Computed values

amorphous InGaZnO4 (cooled at 3 K/ps), O atom (bonded to 3 In and 1 Zn at 1.97 to 2.45 Å), defect-free, quenched sample 8
functional: LAK on r2SCAN geometries
remark: such values missed their lab check; a learned potential made the glass; the sign means little, as η is near 1
quadrupole coupling C_Q of ¹⁷O: 1.62 MHz